Calculations on interstitial He in Pd7Al12 [Cm] with r2SCAN yield a change in total magnetic moment of the cell on adding one He atom of 0.00 Bohr magnetons. Calculations on NiHfAs [R3m] (compare: structure) with LDA against the same structure relaxed again yield an E − E_ref (LDA, ref: lower-energy structure in the trial report) of 69 meV per atom. With r2SCAN, we obtain for Sn2Lu2O7 [Fd-3m] a volume of 12.5 Å³ per atom. With r2SCAN, we obtain for the MoTa6N7 (24-61) surface [P-6] a surface energy γ of 2.93 J m⁻². With r²SCANh, we obtain for K8Ba3CdIr4O16 [C2] a volume of 17.5 Å³ per atom. Calculations on the (001) surface of NbO(PO4) [P212121] with r2SCAN yield a surface energy γ of 1.04 J m⁻². Calculations on Pb2Zr2C [P-3m1] with r2SCAN (remark: the magnetic order is undecided) yield a highest magnetic moment on any atom of 0.04 Bohr magnetons, a magnetic polarization J of 0.03 T and a magnitude of the spin polarisation of the Fermi-level density of states of 39 %. With PET-MAD, we obtain for the (103) surface of Mn2RuIr3 [P4/mmm] a MLIP molecular adsorption energy of N2 (MLIP-relaxed structures) of -0.85 eV.